{"compound": "PtSSe (Se-Pt-S from the bottom) on HfS2 bilayer with the HfS2 layer on AbC and the PtSSe layer on CbA sites", "system": "stacking written from the bottom layer up, anion sites capitalized, lattice mismatch fully accommodated by strain", "method": "rev-vdW-DF2", "remark": "not checked against measurements; sensitive to the choice of valence shells", "total energy relative to the AbC AcB stacking [meV per unit cell]": 72.60, "interlayer gap Δz between the interfacial atomic planes [Å]": 3.596}
{"compound": "wurtzite GaN", "space_group": "P63mc", "system": "Sc on Ga's site next to a vacancy of Ga, charge -1, spin 1, about Cs symmetry, nucleus: N with 3 Ga at 1.92 to 1.93 Å, with the most spin, mean of 2 alike", "method": "DD-PBE0 on HSE06 geometries", "¹⁴N isotropic hyperfine coupling constant [MHz]": 17.1, "nitrogen-14 anisotropic hyperfine parameter (A∥ − a)/2 [MHz]": 18.7, "e²Qq/h (¹⁴N) [MHz]": 3.91, "Voronoi atomic spin population ρ [electrons]": 0.817}
{"compound": "post-reaction complex for the gas-phase ligand metathesis TiF4 + Ga(CH3)3 → Ti(CH3)F3 + Ga(CH3)2F", "system": "in the singlet electronic state", "method": "ωB97X-D3(BJ)", "molar entropy at 298 K and 1 bar referenced to the isolated reactants [J/(mol K)]": -149.1, "F–Ga distance for the extra bond between the two reactants [Å]": 1.99, "F-Ga Mayer bond order (extra bond between the reactants)": 0.38, "total Hirshfeld charge of the reactant 1 fragment [e]": -0.25}
{"compound": "cubic Y2O3", "system": "substitutional antimony on the yttrium site (Sb_Y), on Y bonded to 6 O at 2.28 Å on average, magnetization 1 μB per cell at charge -1 and 0 μB per cell at charge -2", "method": "HSE06", "remark": "one charge is never the lowest (negative U); the host also self-traps holes; such values missed their lab check", "photoluminescence linewidth at 0 K for recombination of a valence-band hole with the defect in charge state -2 [eV]": 0.46}
{"compound": "lone In adatom on stepped Pd(111) at the B step (triangular microfacet)", "method": "r²SCAN+rVV10", "remark": "this method missed its lab check on metal adatoms; the slab's magnetism may be an artefact", "E_ads at the step foot (vs. free atom, negative = bound) [eV]": -4.721}
{"compound": "tetragonal (P42/nmc) HfO2 with La on 6.25% of the cation sites and compensating vacancies on 1.56% of the O sites", "system": "clamped to the polar phase's (001) plane at 0% biaxial strain, in its own lowest orientation, one quasi-random Hf30La2O63 cell", "method": "r²SCAN+rVV10", "remark": "this method missed its lab check; the tetragonal cell is distorted, and is tetragonal only on average", "relative energy with respect to the ferroelectric Pca2_1 film [meV per formula unit]": 57.0}
{"compound": "(0001) surface of α-quartz SiO2 at 9.7 F nm⁻², after substitution of 2.1 O nm⁻² by 2 F apiece", "system": "reaction O(surface) + F2(g) → 2 F(surface) + 1/2 O2(g), periodic surface cell, 1.44 nm² in area", "method": "r²SCAN+rVV10", "remark": "not checked against measurements", "integral reaction energy at this coverage, averaged from zero coverage [eV]": -3.96}
{"compound": "cubic MgO", "space_group": "Fm-3m", "system": "vacancy–scandium complex (Vac_Mg–Sc_Mg), charge +2, spin 3/2, about C2v symmetry, nucleus: O with 6 Mg at 2.08 to 2.13 Å, 2.95 Å from the atom with the most spin, mean of 4 alike", "method": "HSE06", "¹⁷O principal hyperfine coupling constant (smallest in magnitude) [MHz]": 0.99, "¹⁷O principal hyperfine coupling constant (middle by magnitude) [MHz]": 1.03, "¹⁷O A-tensor eigenvalue of largest magnitude [MHz]": -3.19, "A_iso^core(¹⁷O) [MHz]": 1.10}
{"compound": "gaseous Ti(MeCp)H3⁻", "system": "doublet, anion of: trihydrido(methylcyclopentadienyl)titanium", "method": "ωB97X-D3(BJ)", "minimum Ti–C distance between central atom and ligand [Å]": 2.351, "largest Ti–C separation between centre and ligand [Å]": 2.471, "minimum Ti–H distance between central atom and ligand [Å]": 1.793, "largest Ti–H separation between centre and ligand [Å]": 1.820, "smallest H–Ti–H bond angle [°]": 99, "widest H–Ti–H angle [°]": 109}
{"compound": "amorphous InGaZnO4 (cooled at 270 K/ps)", "system": "In atom (neighbours O at 2.14, 2.16, 2.25 and 2.27 Å; nearest metal Ga at 3.06 Å; 2.02 Å from the defect) with the most spin in its sphere at an O vacancy with one H 3.7 Å away (charge 0; as H on metal; the missing O was bonded to 2 In and 1 Ga; the metals nearest to the vacant site are In at 2.0 Å, Zn at 2.2 Å, Zn at 2.6 Å, Zn at 2.7 Å and Ga at 2.9 Å)", "method": "r2SCAN", "remark": "a learned potential made the glass; it may ionize in a larger cell", "site-projected s spin magnetisation (PAW sphere) [electrons]": 0.186, "p spin population ρ_p inside the atom's PAW sphere [electrons]": 0.067, "d contribution to the atomic spin moment inside the PAW sphere [electrons]": 0.001}
{"compound": "interstitial O close to the interface of Al2O3 on the Ga-terminated (001) surface of GaAs", "system": "2.4 Å into the GaAs from interface 2, the lower cation-terminated (001) face of GaAs against Al2O3, bonded to 1 As + 1 Ga at charge 0, bonded to 4 Ga at charge -2", "method": "TASK", "remark": "one site in one model; a metastable level in HSE06; its depth differs with its charge; the same calculation in HSE06 missed its lab check", "ε(-1/-2) − E_VBM, GaAs [eV]": 0.06}
{"compound": "tetragonal ZrSiO4", "space_group": "I41/amd", "system": "aluminum–aluminum complex (Al_Si–Al_Si), charge -1, spin 1/2, about Cs symmetry, nucleus: O with 1 Al at 1.73 Å and 2 Zr at 2.05 to 2.20 Å, 2.78 Å from the atom with the most spin, mean of 2 alike", "method": "DD-PBE0 on HSE06 geometries", "remark": "this charge is never the stable one; the sign means little, as η is near 1", "¹⁷O quadrupole coupling constant [MHz]": 0.78}
{"compound": "NH-covered Rh(100)", "system": "slab area 1.16 × 10⁻¹⁴ cm² per cell", "method": "r²SCAN+rVV10//rev-vdW-DF2", "average formation energy per adsorbed species at 0.9 per square nanometre, relative to NH3 and H2 in the gas phase [eV]": -0.53, "average formation energy per adsorbed species at 3.4 per square nanometre, relative to NH3 and H2 in the gas phase [eV]": -0.52, "average formation energy per adsorbed species at 5.2 per square nanometre, relative to NH3 and H2 in the gas phase [eV]": -0.38, "average formation energy per adsorbed species at 6.9 per square nanometre, relative to NH3 and H2 in the gas phase [eV]": -0.31}
{"compound": "zinc-blende GaP", "system": "substitutional platinum on the gallium site (Pt_Ga), charge +1, spin 1, about Cs symmetry, nucleus: P with 1 Pt at 2.34 Å and 3 Ga at 2.38 to 2.39 Å, 2.34 Å from the atom with the most spin", "method": "r²SCAN on HSE06 geometries", "remark": "the ground state is unsure", "Voronoi atomic spin population ρ [electrons]": 0.269}
{"compound": "As-vacancy–2H complex near the Al2O3/In0.5Ga0.5As(001) interface, In0.5Ga0.5As cation-terminated", "system": "2.0 Å from interface 1 into the In0.5Ga0.5As, whose upper (001) face is cation-terminated and abuts Al2O3", "method": "HISS", "remark": "one site in one model; includes a wider rearrangement of the stack; not checked against measurements", "total energy gain from adding 2 free H atoms, charge state +1 throughout [eV]": 4.44, "total energy gain from adding 2 free H atoms, charge state 0 throughout [eV]": 4.47, "total energy gain from adding 2 free H atoms, charge state -1 throughout [eV]": 4.48, "E_b(2 H), free-atom reference, positive if bound, E_F = E_VBM + E_g/2 of In0.5Ga0.5As [eV]": 4.44, "E_b relative to 2 isolated H atoms (E_b > 0 if bound), E_F at the conduction band minimum of In0.5Ga0.5As [eV]": 4.48}
{"compound": "the aqueous cleavage of the Si-O bond of Si(CH2Cl)(CH3)2-OSiH3 (a cluster model of a silylated oxide or low-k film) by HF with H3O⁺", "system": "3 further explicit waters, etchant at 1 mol/L, its parts already together, direct path with no adduct", "method": "LC-ωPBE-D3(BJ)/SMD//B3LYP-D4", "remark": "this method missed its lab check", "Gibbs free energy of association of the separated reactants into the reactant complex at 25 °C [kJ/mol]": 31.2, "ΔG(TS) vs. isolated reactants at 25 °C (Si–F formation, Si–O scission, 3 H transfers) [kJ/mol]": 85.9, "ΔG_PC relative to isolated reactants (T = 25 °C) [kJ/mol]": 25.5}